DFT results

tetragonal Fe$_{2}$RhCu in I4/mmm / r²SCAN / bare plasma frequency ω$_{pl}$: 6.05 eV / square root of the mean-square Fermi velocity: 5.68 ×10⁵ m/s / product of resistivity and mean free path: 9.06 ×10⁻¹⁶ Ω m² / lowest plasma frequency ω$_{p}$: 5.97 eV / maximum plasma energy ħω_p: 6.10 eV / product of bulk resistivity and mean free path (ρ$_{0λ}$) along the optimal axis: 8.66 ×10⁻¹⁶ Ω m²
hexagonal La$_{2}$Ir$_{12}$P$_{7}$ in P-6 / r²SCAN / bare plasma frequency ω$_{pl}$: 1.85 eV / square root of the mean-square Fermi velocity: 1.92 ×10⁵ m/s / product of resistivity and mean free path: 32.4 ×10⁻¹⁶ Ω m² / lowest plasma frequency ω$_{p}$: 1.73 eV / maximum plasma energy ħω_p: 2.07 eV / product of bulk resistivity and mean free path (ρ$_{0λ}$) along the optimal axis: 25.3 ×10⁻¹⁶ Ω m²
tetragonal Sr$_{2}$AgZn$_{4}$Ga$_{3}$ in P-4m2 / r²SCAN / bare plasma frequency ω$_{pl}$: 4.98 eV / square root of the mean-square Fermi velocity: 6.75 ×10⁵ m/s / product of resistivity and mean free path: 14.9 ×10⁻¹⁶ Ω m² / lowest plasma frequency ω$_{p}$: 4.25 eV / maximum plasma energy ħω_p: 5.31 eV / product of bulk resistivity and mean free path (ρ$_{0λ}$) along the optimal axis: 13.1 ×10⁻¹⁶ Ω m²
orthorhombic PtCu$_{2}$AuZn$_{4}$ in Pmm2 / r²SCAN / bare plasma frequency ω$_{pl}$: 7.58 eV / square root of the mean-square Fermi velocity: 10.7 ×10⁵ m/s / product of resistivity and mean free path: 9.46 ×10⁻¹⁶ Ω m² / lowest plasma frequency ω$_{p}$: 6.34 eV / maximum plasma energy ħω_p: 8.55 eV / product of bulk resistivity and mean free path (ρ$_{0λ}$) along the optimal axis: 7.61 ×10⁻¹⁶ Ω m²
Ag6Au2Zn in C2/m / r²SCAN / bare plasma frequency ω$_{pl}$: 7.59 eV / square root of the mean-square Fermi velocity: 11.9 ×10⁵ m/s / product of resistivity and mean free path: 10.6 ×10⁻¹⁶ Ω m² / lowest plasma frequency ω$_{p}$: 7.29 eV / maximum plasma energy ħω_p: 7.94 eV / product of bulk resistivity and mean free path (ρ$_{0λ}$) along the optimal axis: 9.10 ×10⁻¹⁶ Ω m²
cubic ScCoNiSn in F-43m / r²SCAN / bare plasma frequency ω$_{pl}$: 3.32 eV / square root of the mean-square Fermi velocity: 5.26 ×10⁵ m/s / product of resistivity and mean free path: 26.5 ×10⁻¹⁶ Ω m² / degree of spin polarization of the current: 96 %
orthorhombic TaNb$_{14}$Pt in Cmmm / r²SCAN / bare plasma frequency ω$_{pl}$: 5.59 eV / square root of the mean-square Fermi velocity: 4.55 ×10⁵ m/s / product of resistivity and mean free path: 7.71 ×10⁻¹⁶ Ω m² / lowest plasma frequency ω$_{p}$: 4.85 eV / maximum plasma energy ħω_p: 6.64 eV / product of bulk resistivity and mean free path (ρ$_{0λ}$) along the optimal axis: 5.57 ×10⁻¹⁶ Ω m²
hexagonal Ca$_{2}$NiCuAs$_{2}$ in P-6m2 / r²SCAN / bare plasma frequency ω$_{pl}$: 3.52 eV / square root of the mean-square Fermi velocity: 5.00 ×10⁵ m/s / product of resistivity and mean free path: 22.9 ×10⁻¹⁶ Ω m² / lowest plasma frequency ω$_{p}$: 0.69 eV / maximum plasma energy ħω_p: 4.29 eV / product of bulk resistivity and mean free path (ρ$_{0λ}$) along the optimal axis: 16.1 ×10⁻¹⁶ Ω m²
rhombohedral Y$_{4}$Mg$_{3}$Bi in R-3m / r²SCAN / bare plasma frequency ω$_{pl}$: 3.16 eV / square root of the mean-square Fermi velocity: 3.90 ×10⁵ m/s / product of resistivity and mean free path: 20.9 ×10⁻¹⁶ Ω m² / lowest plasma frequency ω$_{p}$: 2.89 eV / maximum plasma energy ħω_p: 3.28 eV / product of bulk resistivity and mean free path (ρ$_{0λ}$) along the optimal axis: 19.4 ×10⁻¹⁶ Ω m²
HfTiNi4Al2 in P4/mmm / r²SCAN / bare plasma frequency ω$_{pl}$: 4.40 eV / square root of the mean-square Fermi velocity: 3.77 ×10⁵ m/s / product of resistivity and mean free path: 9.93 ×10⁻¹⁶ Ω m² / lowest plasma frequency ω$_{p}$: 4.36 eV / maximum plasma energy ħω_p: 4.42 eV / product of bulk resistivity and mean free path (ρ$_{0λ}$) along the optimal axis: 9.70 ×10⁻¹⁶ Ω m²
trigonal K$_{2}$Hg$_{7}$ in P-3m1 / r²SCAN / bare plasma frequency ω$_{pl}$: 3.97 eV / square root of the mean-square Fermi velocity: 7.60 ×10⁵ m/s / product of resistivity and mean free path: 24.5 ×10⁻¹⁶ Ω m² / lowest plasma frequency ω$_{p}$: 3.78 eV / maximum plasma energy ħω_p: 4.06 eV / product of bulk resistivity and mean free path (ρ$_{0λ}$) along the optimal axis: 24.5 ×10⁻¹⁶ Ω m²
tetragonal SrRhZnSi$_{2}$ in I-4m2 / r²SCAN / bare plasma frequency ω$_{pl}$: 4.79 eV / square root of the mean-square Fermi velocity: 5.51 ×10⁵ m/s / product of resistivity and mean free path: 12.5 ×10⁻¹⁶ Ω m² / lowest plasma frequency ω$_{p}$: 4.77 eV / maximum plasma energy ħω_p: 4.84 eV / product of bulk resistivity and mean free path (ρ$_{0λ}$) along the optimal axis: 12.2 ×10⁻¹⁶ Ω m²